Computed values

| formula | space group | case | theory | remark | result |
|---|---|---|---|---|---|
| Ru adatom on the Al-terminated (101) surface of Os2Al3-type Ru2Al3 | - | ideal cut, lowest-energy termination | RPBE | not checked against measurements; its lowest form is Ru on Al's site plus Al adatom; may include the magnetism of the slab's underside; uses lower magnetic states in which it wasn't relaxed; this ideal face wouldn't be stable in equilibrium | effective formation energy with chemical potentials set by the stoichiometric bulk crystal at 300 °C 1.21 eV |
| lithium vacancy on the aluminum/lithium-terminated (111) face of L1_2-ordered Al3Li | - | top atoms shifted to the lowest form found in the cut's own cell | GGA-PBEsol | not checked against measurements; its lowest form is Al vacancy plus Al on Li's site; this form of the face wouldn't be stable in equilibrium | effective formation energy with chemical potentials set by the stoichiometric bulk crystal at 300 °C 0.63 eV |
| silicon vacancy at the zirconium-terminated (110) face of Zr2Si in the CuAl2 structure | - | ideal cut, lowest-energy termination | GGA-PBEsol | not checked against measurements; its lowest form is Zr vacancy plus Zr on Si's site; this ideal face wouldn't be stable in equilibrium | effective formation energy with chemical potentials set by the stoichiometric bulk crystal at 300 °C 1.43 eV |
| extra Ca atom adsorbed on the terminating Ca layer of CrB-type CaSi(010) | - | ideal cut, lowest-energy termination | RPBE | not checked against measurements; uses lower magnetic states in which it wasn't relaxed | effective formation energy with chemical potentials set by the stoichiometric bulk crystal at 300 °C 1.44 eV |
| Si adatom on Si-terminated fluorite CoSi2(311) | - | ideal cut, lowest-energy termination | RPBE | not checked against measurements; this ideal face wouldn't be stable in equilibrium | effective formation energy with chemical potentials set by the stoichiometric bulk crystal at 300 °C -0.49 eV |
| titanium silicide TiSi2 | Cmcm | silicon self-interstitial (Si(i)) | GGA-PBEsol | not checked against measurements | effective formation energy at 300 °C and exact stoichiometry 4.37 eV |
| cobalt silicide CoSi | P213 | cobalt monovacancy (VCo) | GGA-PBEsol | the same calculation in r2SCAN missed its lab check on diffusion in compounds | effective formation energy at 300 °C and exact stoichiometry 1.35 eV |
| Si surface vacancy on CrB-structured LuSi(001) with mixed Lu–Si termination | - | ideal cut | r²SCAN | not checked against measurements; may include the magnetism of the slab's underside; uses lower magnetic states in which it wasn't relaxed; this ideal face wouldn't be stable in equilibrium | effective formation energy with chemical potentials set by the stoichiometric bulk crystal at 300 °C 0.98 eV |
| intermetallic PdAl | P213 | Pd_Al-V_Al pair | GGA-PBEsol | the same calculation in r2SCAN missed its lab check on diffusion in compounds | effective formation energy at 300 °C and exact stoichiometry 3.29 eV |
| Ni vacancy on Al/Ni-terminated D513 Ni2Al3(11-20) | - | ideal cut | RPBE | not checked against measurements; this ideal face wouldn't be stable in equilibrium | effective formation energy with chemical potentials set by the stoichiometric bulk crystal at 300 °C 0.28 eV |
| HfSi | Pnma | Si on Hf's site paired with one Hf vacancy | GGA-PBEsol | the same calculation in r2SCAN missed its lab check on diffusion in compounds | effective formation energy at 300 °C and exact stoichiometry 5.27 eV |
| rhodium vacancy at the aluminum-terminated (111) face of RhAl in the CsCl structure | - | ideal cut, lowest-energy termination | RPBE | not checked against measurements; this ideal face wouldn't be stable in equilibrium | effective formation energy with chemical potentials set by the stoichiometric bulk crystal at 300 °C 0.56 eV |